First-principles data

Compound	Space group	Case	Functional	Remark	Result
bare (110) surface of NiAl	-	ordered monolayer of the phosphonic acid C6H7O3P (R-PO(OH)2 → RPO3* + H2, R = phenyl), 4.33 molecules per nm², 2 per cell	r2SCAN+rVV10 on rev-vdW-DF2 geometries	not checked against measurements	reaction energy per molecule relative to the uncoated surface and gas-phase molecules (negative = favorable) -2.61 eV; work function of the bare surface 4.86 eV
P-3m1 hexagonal La2O3 (10-11) film, free-standing, 6 cation layers	-	indexed on a 3.9 × 3.9 × 6.1 Å cell, 2×1 cell, with 3 HF taken up on each face per 55 Å² cell	r2SCAN on r2SCAN+rVV10 geometries	not checked against measurements	surface energy σ (mean of both faces, relative to the crystal and free HF at 0 K) -1.08 J/m2; energy referenced to the hexagonal bulk (P-3m1) and free HF at 0 K -306.5 meV per cation; energy of adsorption on the initially bare film, per HF (negative when energetically favoured) -2.703 eV
Al3YN4	Cm	Nb replacing Y (Nb_Y), an ordered alloy	r²SCAN	-	nearest-neighbour Nb–N distance, charge state +2 1.90 angstrom; off-center displacement of Nb (charge state +2) 0.01 angstrom; nearest-neighbour Nb–N distance, charge state +1 1.97 angstrom; off-center displacement of Nb (charge state +1) 0.04 angstrom
gaseous MoO2(Me-amd)	-	name: (N,N'-dimethylacetamidinato)dioxomolybdenum	binary-encounter-Bethe (BEB) theory on G0W0 levels//ωB97X-D3(BJ)	not checked against measurements	total ionisation cross section σ_ion for 50 eV electrons 21.2 Å²; total ionisation cross section σ_ion for 70 eV electrons 22.9 Å²; total ionisation cross section σ_ion for 100 eV electrons 22.8 Å²; total ionisation cross section σ_ion for 200 eV electrons 18.6 Å²; total ionisation cross section σ_ion for 500 eV electrons 11.2 Å²; total ionisation cross section σ_ion for 1000 eV electrons 6.85 Å²